Calculated properties

When NiSc₂B₄O₁₀ (P2₁/c) is calculated with r2SCAN+U, the elastic stiffness constant C46 is -6.2 GPa.
When ordered Ta₀.₂₅Nb₀.₇₅V₂ (P3m1) is calculated with r2SCAN, the elastic stiffness constant C11 is 268 GPa, the elastic stiffness constant C12 is 166 GPa, the elastic stiffness constant C13 is 165 GPa, the elastic stiffness constant C33 is 267 GPa, the elastic stiffness constant C44 is 40.1 GPa and the elastic stiffness constant C14 is -1.0 GPa.
We ran r2SCAN on Ta6SnSb (Pm-3) and found that its elastic stiffness constant C11 is 361 GPa, its elastic stiffness constant C12 is 114 GPa and its elastic stiffness constant C44 is 50.0 GPa.
When ZrTi₂Ni₃PdAs₄ (Pm) is calculated with r2SCAN, the elastic stiffness constant C11 is 205 GPa, the elastic stiffness constant C12 is 105 GPa, the elastic stiffness constant C13 is 95.6 GPa, the elastic stiffness constant C22 is 221 GPa, the elastic stiffness constant C23 is 107 GPa and the elastic stiffness constant C33 is 261 GPa.
We ran r2SCAN on CeY3S6 (P21/m) and found that its elastic stiffness constant C11 is 125 GPa, its elastic stiffness constant C12 is 37.3 GPa, its elastic stiffness constant C13 is 54.1 GPa, its elastic stiffness constant C22 is 128 GPa, its elastic stiffness constant C23 is 50.7 GPa and its elastic stiffness constant C33 is 134 GPa.
When ScWMo₄ (C2/m) is calculated with r2SCAN, the elastic stiffness constant C46 is 2.3 GPa.
We ran r2SCAN+U on Nd2Mo2O7 (I41/a) and found that its elastic stiffness constant C16 is 0.1 GPa.
When Gd₂Mn₃Sb₄S₁₂ (P1̄) is calculated with r2SCAN, the elastic stiffness constant C24 is 2.3 GPa, the elastic stiffness constant C25 is -5.1 GPa, the elastic stiffness constant C26 is -5.5 GPa, the elastic stiffness constant C34 is 1.9 GPa, the elastic stiffness constant C35 is -4.1 GPa and the elastic stiffness constant C36 is -2.9 GPa.